compound	case	theory	remark	shortest bond length Ru-Ru [Å]	longest bond length Ru-Ru [Å]	bond length Ru-W (to the adsorbate) [Å]
adsorbate-free Ru(0001)	surface Ru atom (bonded to 9 Ru, and to W of the adsorbate; 0.1 Å above the adsorbate-free surface's top heavy atom) beside reacted WCl6 (split into Cl4W (on Ru) and 2 × Cl (on Ru)), coverage = 0.99/nm2	r²SCAN+rVV10	other products may be lower	2.64	2.81	2.32